At the PBEsol level, AuCo2InSn4 (P-3m1) shows a D(E) averaged from about 0.2 eV below to about 0.2 eV above E_F of 0.574 states/eV per atom, a Voigt–Reuss–Hill shear modulus of 42.76 GPa, a Hill-averaged Young's modulus of 112.1 GPa, a stiffness matrix element C11 of 151.5 GPa, a stiffness matrix element C12 of 69.45 GPa and a stiffness matrix element C13 of 70.93 GPa.
According to PBEsol, Rb2TeCl4Br2 (I4/mmm) has a cell volume per atom of 31 Å^3/atom.
At the MACE-MPA-0 (machine-learned potential) level, Ir3CuAl3 (R3m) (-3.6% (10-10) biaxial strain) shows an E_strained − E_unstrained of 40.05 meV atom⁻¹ and an average in-plane stress (σ_xx + σ_yy)/2 (tensile > 0) of -13.41 GPa.
According to r²SCAN, GeAs2S2Te2 (Pmm2) has a D(E) averaged from about 0.4 eV below to about 0.4 eV above E_F of 0.269 states/eV per atom.
At the HSE06+D3(BJ) level, C2F6S (P21/m) shows a calculated smallest direct gap of 6.039 eV.
According to PBEsol, B19 MoIr has a D(E) averaged from about 0.2 eV below to about 0.2 eV above E_F of 0.666 states/eV per atom, a mean Fermi speed of 5.512 10⁵ m/s, a Voigt–Reuss–Hill shear modulus of 193.2 GPa, a Hill-averaged Young's modulus of 487.3 GPa, a Poisson's ratio (Hill) of 0.261 and a polycrystalline longitudinal sound velocity of 6.021 km s⁻¹.
According to HISS+SOC, Ti6TeS (Pm) (remark: doubtful: it includes the strain energy of another functional's geometry) has an E_rel (reference: Amm2 ordering, 0% unlike pairs) of 6.718 meV atom⁻¹.
According to r²SCAN, Ga6As5Sb (P3m1) has a stiffness matrix element C44 of 39.38 GPa, a Poisson's ratio (Hill) of 0.234, a Vickers hardness (empirical model) of 6.545 GPa, a polycrystalline longitudinal sound velocity of 4.836 km s⁻¹, a polycrystalline transverse sound velocity of 2.850 km s⁻¹ and a Debye temperature (elastic) of 327.3 K.